GFN1-xTB (tight binding) gives SnCSi6 [R3m] a lowest optical phonon at the zone centre (negative if imaginary) of 67.67 cm⁻¹.

DFT-LDA predicts that cubic ordered AlSb0.25As0.75 [P-43m, No. 215] (+1.5% biaxial strain parallel to (001)) has a calculated band gap of 0.50 eV.

DFT (PBEsol) predicts that cubic SnAu3 [Fm-3m, No. 225] has a lowest optical phonon at the zone centre (negative if imaginary) of 79.61 cm⁻¹.

DFT (r2SCAN) gives L12-ordered CuAu3 (uniaxial strain ε = -1% along [001]) a mean Fermi velocity of 8.989 10⁵ m/s, an energy relative to the unstrained cell of 0.392 meV/atom and a uniaxial stress, positive in tension of -0.688 GPa.